Crystal & Symmetry & System & Functional & Result & measured \\
\hline
RbWSbO6 & Ima2 & temperature: 300 & r²SCAN & lattice thermal conductivity along c at 300 K by the Boltzmann equation in r2SCAN 1.71 W/(m K) & - \\
tetragonal PdZn$_{2}$O$_{3}$ & P$\bar{4}$m2 & temperature: 300 & r²SCAN & lattice thermal conductivity along c at 300 K by the Boltzmann equation in r2SCAN 14.33 W/(m K); rise in the lattice thermal conductivity in r2SCAN at 300 K with one isotope of each element 9.6 % & - \\
zincblende BeO & - & temperature: 300, grain: 2 & r²SCAN & lattice thermal conductivity along c at 300 K by the Boltzmann equation in r2SCAN 459.05 W/(m K) & BeO (P63mc): thermal conductivity = 240 W/(m K) (99.5% pure ceramic) \\
orthorhombic PtSr$_{2}$As$_{2}$ & Cmc2$_{1}$ & temperature: 300 & r²SCAN+rVV10 & lattice thermal conductivity along c at 300 K by the Boltzmann equation in r2SCAN 1.78 W/(m K) & - \\
HfZrO4 & P21 & temperature: 300 & r²SCAN & lattice thermal conductivity along c at 300 K by the Boltzmann equation in r2SCAN 7.89 W/(m K) & - \\
rhombohedral ordered Sr$_{0.5}$Ca$_{0.5}$Os$_{3}$PtSb$_{12}$ & R$\bar{3}$ & temperature: 300 & r²SCAN & lattice thermal conductivity along c at 300 K by the Boltzmann equation in r2SCAN 0.85 W/(m K) & - \\
W2TeS3 & Pm & temperature: 300 & r²SCAN+rVV10 & lattice thermal conductivity along c at 300 K by the Boltzmann equation in r2SCAN 5.37 W/(m K) & - \\
Au3TaTe4 & P-43m & temperature: 300 & r²SCAN+rVV10 & lattice thermal conductivity along c at 300 K by the Boltzmann equation in r2SCAN 1.81 W/(m K) & - \\
HgAs2 & P41212 & temperature: 300 & r²SCAN & lattice thermal conductivity along c at 300 K by the Boltzmann equation in r2SCAN 0.62 W/(m K) & - \\
tetragonal BeSiN$_{2}$ & P$\bar{4}$m2 & temperature: 300, grain: 2 & r²SCAN & lattice thermal conductivity along c at 300 K by the Boltzmann equation in r2SCAN 173.10 W/(m K) & - \\
orthorhombic ordered W$_{0.5}$Mo$_{0.5}$I$_{2}$ & Cmc2$_{1}$ & temperature: 300 & r²SCAN+rVV10 & lattice thermal conductivity along c at 300 K by the Boltzmann equation in r2SCAN 0.89 W/(m K) & - \\
tetragonal PdBa$_{4}$As$_{2}$ & I$\bar{4}$2d & temperature: 300 & r²SCAN+rVV10 & lattice thermal conductivity along c at 300 K by the Boltzmann equation in r2SCAN 1.10 W/(m K) & - \\
tetragonal AlAuGeTe$_{4}$ & I$\bar{4}$ & temperature: 300 & r²SCAN+rVV10 & lattice thermal conductivity along c at 300 K by the Boltzmann equation in r2SCAN 1.25 W/(m K) & - \\
tetragonal Ga$_{3}$AgSb$_{2}$Te$_{2}$ & P$\bar{4}$m2 & temperature: 300 & r²SCAN+rVV10 & lattice thermal conductivity along c at 300 K by the Boltzmann equation in r2SCAN 1.38 W/(m K) & - \\
monoclinic IrSbAs & P2$_{1}$/c & temperature: 300 & r²SCAN+rVV10 & lattice thermal conductivity along c at 300 K by the Boltzmann equation in r2SCAN 26.48 W/(m K) & - \\
MgAs2 & I4122 & temperature: 300 & r²SCAN & lattice thermal conductivity along c at 300 K by the Boltzmann equation in r2SCAN 9.40 W/(m K) & - \\